Computed values

DFT-r2SCAN predicts that an O atom (bonded to 2 In and 1 Ga at 1.85 to 2.18 Å) in a-InGaO (In:Ga = 3:1) (sample 1, generated by quenching, no defect introduced) (remark: such values missed their lab check; a learned potential made the glass) has an electric quadrupole coupling constant C_Q of the O-17 nucleus of 5.53 MHz and an asymmetry ηQ of the quadrupole coupling tensor of 0.66.
LAK on r2SCAN geometries gives an O atom (bonded to 2 In and 1 Ga; 2.68 Å from the defect) at an O vacancy (charge 0; the missing O was bonded to 2 In and 1 Ga; nearest metals In at 2.4 Å, In at 2.5 Å, Ga at 3.1 Å, Ga at 3.4 Å and In at 3.5 Å) in InGaZnO4 in a low-density amorphous state at 5.24 g/cm³ (remark: such values missed their lab check; a learned potential made the glass) an electric quadrupole coupling constant C_Q of the O-17 nucleus of 3.62 MHz.
HSE06 on r2SCAN geometries gives an O atom (bonded to 1 Ga and 2 Zn at 1.80 to 1.89 Å) in amorphous InGaZnO_x (In/Ga/Zn molar ratio 1/1/2) (sample 3, generated by quenching, no defect introduced) (remark: such values missed their lab check; a learned potential made the glass) an electric quadrupole coupling constant C_Q of the O-17 nucleus of 4.98 MHz.
r2SCAN with semicore states predicts that an O atom (bonded to 3 In at 2.06 to 2.08 Å) in amorphous InGaZnO_x (In/Ga/Zn molar ratio 5/1/3) (sample 3, generated by quenching, no defect introduced) (remark: such values missed their lab check; a learned potential made the glass) has an electric quadrupole coupling constant C_Q of the O-17 nucleus of 4.72 MHz.
LAK on r2SCAN geometries gives an O atom (bonded to 2 In and 1 Ga; 3.61 Å from the defect) at an O vacancy holding one H (charge +1; as H on metal; the missing O was bonded to 2 In and 2 Zn; nearest metals Zn at 1.8 Å, In at 2.1 Å, In at 2.5 Å, Zn at 2.6 Å and In at 3.1 Å) in amorphous In-Ga-Zn oxide (In:Ga:Zn = 3:1:2) (remark: such values missed their lab check; a learned potential made the glass) an electric quadrupole coupling constant C_Q of the O-17 nucleus of 4.24 MHz.
LAK on r2SCAN geometries predicts that an O atom (bonded to 2 In and 1 Zn at 1.98 to 2.19 Å) in a-InZnO (In:Zn = 2:1) (sample 2, generated by quenching, no defect introduced) (remark: such values missed their lab check; a learned potential made the glass; the sign means little, as η is near 1) has an electric quadrupole coupling constant C_Q of the O-17 nucleus of -2.50 MHz.
LAK on r2SCAN geometries gives an O atom (bonded to 3 In at 2.06 to 2.09 Å) in amorphous InGaZnO_x (In/Ga/Zn molar ratio 4/1/1) (sample 3, generated by quenching, no defect introduced) (remark: such values missed their lab check; a learned potential made the glass) an electric quadrupole coupling constant C_Q of the O-17 nucleus of 4.68 MHz.
r2SCAN with semicore states gives an O atom (bonded to 2 Ga and 2 Zn at 1.89 to 2.19 Å) in amorphous InGaZnO_x (In/Ga/Zn molar ratio 1/3/2) (sample 5, generated by quenching, no defect introduced) (remark: such values missed their lab check; a learned potential made the glass; the sign means little, as η is near 1) an electric quadrupole coupling constant C_Q of the O-17 nucleus of -1.62 MHz.
DFT-r2SCAN predicts that an O atom (bonded to 1 In and 3 Zn; 3.72 Å from the defect) at an O vacancy (charge +2; the missing O was bonded to 1 Ga and 3 Zn; nearest metals Zn at 1.8 Å, Zn at 2.3 Å, Zn at 2.3 Å, Ga at 2.3 Å and Ga at 3.2 Å) in amorphous InGaZnO_x (In/Ga/Zn molar ratio 1/1/4) (remark: such values missed their lab check; a learned potential made the glass; includes a lasting rearrangement of the glass) has an electric quadrupole coupling constant C_Q of the O-17 nucleus of 4.13 MHz and an asymmetry ηQ of the quadrupole coupling tensor of 0.33.
HSE06 on r2SCAN geometries predicts that an O atom (bonded to 3 In and 1 Ga at 1.86 to 2.57 Å) in amorphous InGaZnO_x (In/Ga/Zn molar ratio 3/1/1) (sample 4, generated by quenching, no defect introduced) (remark: such values missed their lab check; a learned potential made the glass) has an electric quadrupole coupling constant C_Q of the O-17 nucleus of 3.11 MHz.
LAK on r2SCAN geometries gives an O atom (bonded to 2 In and 1 Ga at 1.84 to 2.17 Å) in amorphous InGaZnO_x (In/Ga/Zn molar ratio 4/2/3) (sample 6, generated by quenching, no defect introduced) (remark: such values missed their lab check; a learned potential made the glass) an electric quadrupole coupling constant C_Q of the O-17 nucleus of -3.36 MHz.
DFT-r2SCAN gives an O atom (bonded to 1 In, 1 Ga and 2 Zn; 3.09 Å from the defect) at an O vacancy (charge +2; the missing O was bonded to 1 In and 2 Zn; nearest metals In at 2.3 Å, Zn at 2.6 Å, Zn at 2.9 Å, Zn at 2.9 Å and Zn at 3.1 Å) in amorphous InGaZnO_x (In/Ga/Zn molar ratio 1/3/6) (remark: such values missed their lab check; a learned potential made the glass) an electric quadrupole coupling constant C_Q of the O-17 nucleus of -3.17 MHz and an asymmetry ηQ of the quadrupole coupling tensor of 0.59.
r2SCAN with semicore states predicts that an O atom (bonded to 1 In, 1 Ga and 1 Zn at 1.81 to 2.12 Å) in amorphous In-Ga-Zn oxide (In:Ga:Zn = 2:2:1) (defect-free, quenched sample 3) (remark: such values missed their lab check; a learned potential made the glass) has an electric quadrupole coupling constant C_Q of the O-17 nucleus of 4.98 MHz.